First-principles data

Crystal & System & Theory & Result \\
\hline
product complex of the gas-phase ligand exchange Ir(acac)(CO)2 + TiCl4 → IrCl(CO)2 + Ti(acac)Cl3 & singlet; acac: acetylacetonate & ωB97X-D3(BJ) & Ir-O bond length (bond that breaks during the reaction) 3.20 Å; Mayer bond order (MBO) of the Ir–O bond cleaved during the reaction 0.00; Ti-Cl bond length (bond that breaks during the reaction) 2.55 Å; Mayer bond order (MBO) of the Ti–Cl bond cleaved during the reaction 0.56; distance between the Ir and Cl atoms that become bonded in the reaction 2.37 Å; Mayer bond order (MBO) of the Ir–Cl bond created during the reaction 0.51 \\
reactant complex of the gas-phase protolysis Ir(acac)(cod) + H2O2 → Ir(OOH)(cod) + Hacac & singlet; Hacac: acetylacetone (enol), acac: acetylacetonate, cod: 1,5-cyclooctadiene & ωB97X-D3(BJ) & Ir-O bond length (bond that breaks during the reaction) 2.05 Å; Mayer bond order (MBO) of the Ir–O bond cleaved during the reaction 0.91; H-O bond length (bond that breaks during the reaction) 0.98 Å; Mayer bond order (MBO) of the H–O bond cleaved during the reaction 0.86; distance between the Ir and O atoms that become bonded in the reaction 3.31 Å; Mayer bond order (MBO) of the Ir–O bond created during the reaction 0.08 \\